Computed values

Crystal	Symmetry	Case	Method	Remark	Result	expt.
rhombohedral HfCoNiSi3	#160	-	PET-OMat-S (machine-learned potential)	-	Hill shear modulus 53.69 GPa; VRH Young's modulus 143.8 GPa; second-order elastic constant C11 232.5 GPa; second-order elastic constant C12 97.97 GPa; second-order elastic constant C13 113.8 GPa; second-order elastic constant C33 225.4 GPa	-
hexagonal Ni2Si3	#194	-	PET-OMat-S (machine-learned potential)	-	Hill shear modulus 57.81 GPa; VRH Young's modulus 153.9 GPa; second-order elastic constant C11 217.1 GPa; second-order elastic constant C12 157.7 GPa; second-order elastic constant C13 79.16 GPa; second-order elastic constant C33 304.5 GPa	-
monoclinic Cu2SnSTeSe	#4	-	MACE-MPA-0 (machine-learned potential)	-	Hill shear modulus 16.33 GPa; VRH Young's modulus 43.97 GPa; max. Γ phonon freq. (computed cell) 264.2 cm⁻¹; alloy formation enthalpy from the Cmc21 parent compounds Cu2SnSSe2 and Cu2SnSTe2 3.027 meV atom⁻¹; ν_VRH 0.347; longitudinal sound velocity v_l (polycrystalline) 3.562 km s⁻¹	-
NaRhTe2	R-3m	-	PET-OMat-S (machine-learned potential)	-	Hill shear modulus 13.71 GPa; VRH Young's modulus 35.79 GPa; second-order elastic constant C11 83.59 GPa; second-order elastic constant C12 33.81 GPa; second-order elastic constant C13 22.66 GPa; second-order elastic constant C33 22.50 GPa	-
triclinic WSeCl4	#2	-	rVV10	-	Hill shear modulus 6.96 GPa; VRH Young's modulus 17.92 GPa; ν_VRH 0.287	-
trigonal SrSnSeO6	#149	-	PBEsol	-	Hill shear modulus 47.88 GPa; VRH Young's modulus 124.1 GPa; second-order elastic constant C11 226.5 GPa; second-order elastic constant C12 109.9 GPa; second-order elastic constant C13 52.00 GPa	-
tetragonal Cd2SeTe	#122	-	PET-OMAD-S (machine-learned potential)	-	Hill shear modulus 13.41 GPa; VRH Young's modulus 36.60 GPa; second-order elastic constant C11 55.16 GPa; second-order elastic constant C12 39.93 GPa; second-order elastic constant C13 40.30 GPa; second-order elastic constant C33 55.41 GPa	-
rock-salt cadmium selenide	-	-	r²SCAN	-	Hill shear modulus 33.62 GPa; VRH Young's modulus 87.09 GPa; second-order elastic constant C11 121.9 GPa; second-order elastic constant C12 45.43 GPa; second-order elastic constant C44 30.85 GPa; ν_VRH 0.295	CdSe (P63mc): shear modulus 15.3 GPa, Young's modulus 42 GPa, Poisson's ratio 0.37
rhombohedral V3Mo2	#166	-	PET-OMat-S (machine-learned potential)	-	Hill shear modulus 46.12 GPa; VRH Young's modulus 128.8 GPa; second-order elastic constant C11 264.9 GPa; second-order elastic constant C12 170.3 GPa; second-order elastic constant C13 185.6 GPa; second-order elastic constant C33 244.6 GPa	-
NaCu3O2	P2	-	MACE-MPA-0 (machine-learned potential)	-	Hill shear modulus 5.66 GPa; VRH Young's modulus 16.49 GPa; ν_VRH 0.456; longitudinal sound velocity v_l (polycrystalline) 3.891 km s⁻¹; polycrystalline shear wave velocity 1.108 km s⁻¹; Debye temperature derived from elastic moduli 153.4 K	-
rhombohedral LiNbSeO6	#146	-	PBEsol	-	Hill shear modulus 109.0 GPa; VRH Young's modulus 254.7 GPa; second-order elastic constant C11 249.5 GPa; second-order elastic constant C12 21.80 GPa; second-order elastic constant C13 85.69 GPa; second-order elastic constant C33 285.7 GPa	-
rhombohedral LuSc2F9	#148	-	PET-MAD-S 1.6 (machine-learned potential)	-	Hill shear modulus 42.95 GPa; VRH Young's modulus 110.9 GPa; max. Γ phonon freq. (computed cell) 577.9 cm⁻¹; ν_VRH 0.291; longitudinal sound velocity v_l (polycrystalline) 5.515 km s⁻¹; polycrystalline shear wave velocity 2.994 km s⁻¹	-
SrCaPtAl	R3m	-	SevenNet-l3i5 (machine-learned potential)	-	Hill shear modulus 7.51 GPa; VRH Young's modulus 20.05 GPa; second-order elastic constant C11 46.98 GPa; second-order elastic constant C12 29.20 GPa; second-order elastic constant C13 9.27 GPa; second-order elastic constant C33 20.47 GPa	-
Sr2Zn4AlInSi2	C2	-	MACE-MPA-0 (machine-learned potential)	-	Hill shear modulus 34.16 GPa; VRH Young's modulus 84.97 GPa; max. Γ phonon freq. (computed cell) 304.4 cm⁻¹; alloy formation enthalpy from the Imm2 parent compounds SrZn2AlSi and SrZn2InSi 0.280 meV atom⁻¹; ν_VRH 0.243; longitudinal sound velocity v_l (polycrystalline) 4.472 km s⁻¹	-
orthorhombic HfSi2C3	#25	-	PET-OMAD-S (machine-learned potential)	-	Hill shear modulus 70.18 GPa; VRH Young's modulus 186.6 GPa; ν_VRH 0.329; longitudinal sound velocity v_l (polycrystalline) 6.661 km s⁻¹; polycrystalline shear wave velocity 3.359 km s⁻¹; Debye temperature derived from elastic moduli 489.2 K	-
rhombohedral Sr2Rh3Sn	#166	-	PET-OMat-S (machine-learned potential)	-	Hill shear modulus 34.49 GPa; VRH Young's modulus 91.53 GPa; second-order elastic constant C11 137.2 GPa; second-order elastic constant C12 56.20 GPa; second-order elastic constant C13 61.60 GPa; second-order elastic constant C33 164.4 GPa	-
tetragonal magnesium boron nitride (Mg3BN3)	#123	at 10 GPa	r²SCAN	-	Hill shear modulus 52.29 GPa; VRH Young's modulus 141.9 GPa; second-order elastic constant C11 364.6 GPa; second-order elastic constant C13 75.41 GPa; second-order elastic constant C33 345.0 GPa	-
Zn5CdS2Se4	P1	-	Stillinger-Weber (force field)	-	Hill shear modulus 33.03 GPa; VRH Young's modulus 86.06 GPa; ν_VRH 0.303; longitudinal sound velocity v_l (polycrystalline) 4.827 km s⁻¹; polycrystalline shear wave velocity 2.568 km s⁻¹; Debye temperature derived from elastic moduli 302.0 K	-
CaCdC4N4S4	C2	-	PET-OMAD-S (machine-learned potential)	-	Hill shear modulus 6.31 GPa; VRH Young's modulus 15.96 GPa; ν_VRH 0.263; longitudinal sound velocity v_l (polycrystalline) 2.874 km s⁻¹; polycrystalline shear wave velocity 1.629 km s⁻¹; Debye temperature derived from elastic moduli 201.4 K	-
cubic Sr2RuAlO6	#225	-	HSE12s	not the ground state	Hill shear modulus 121.3 GPa; VRH Young's modulus 302.1 GPa; second-order elastic constant C11 333.6 GPa; second-order elastic constant C12 129.7 GPa; second-order elastic constant C44 136.2 GPa; highest spin magnetic moment among all atomic sites 1.863 μB	-
MoPtAl2	P4/mmm	-	HSE06	doubtful: differences from other cells or methods may come from unequal k-meshes, smearings or other settings	Hill shear modulus 82.58 GPa; VRH Young's modulus 217.4 GPa; second-order elastic constant C11 288.7 GPa; second-order elastic constant C12 182.8 GPa; second-order elastic constant C13 139.5 GPa; second-order elastic constant C33 278.4 GPa	-
TiCu2Ge	P4/mmm	-	SevenNet-l3i5 (machine-learned potential)	-	Hill shear modulus 43.07 GPa; VRH Young's modulus 116.0 GPa; second-order elastic constant C11 177.6 GPa; second-order elastic constant C12 131.4 GPa; second-order elastic constant C13 95.54 GPa; second-order elastic constant C33 151.4 GPa	-
orthorhombic calcium thioaluminate (CaAl2S4)	#66	-	PBEsol	-	Hill shear modulus 26.40 GPa; VRH Young's modulus 66.11 GPa; max. Γ phonon freq. (computed cell) 513.7 cm⁻¹; ν_VRH 0.252; longitudinal sound velocity v_l (polycrystalline) 5.659 km s⁻¹; polycrystalline shear wave velocity 3.257 km s⁻¹	-
tetragonal ScHfTi2P2	#107	-	PET-MAD-S 1.6 (machine-learned potential)	-	Hill shear modulus 77.56 GPa; VRH Young's modulus 194.2 GPa; second-order elastic constant C11 195.1 GPa; second-order elastic constant C12 106.3 GPa; second-order elastic constant C13 78.31 GPa; second-order elastic constant C33 263.6 GPa	-